Computed values

| compound | space group | system | method | result |
|---|---|---|---|---|
| INbO<sub>6</sub> | P2<sub>1</sub> | - | r²SCAN+D4 | energy of formation -1.33 eV/atom |
| ThAuPb | F-43m | (110) surface | r2SCAN | surface energy 0.85 J/m2 |
| bulk Si + 1 Ni + 1 P + 2 H − 2 Si (geometry 983027) | - | - | PBEsol | energy from the start 1.01 eV |
| GaN: GaN with 3 Be and 2 H added, and 3 Ga removed, in charge state −1, structure f7a833 | - | - | PBEsol | energy from the start -1.50 eV |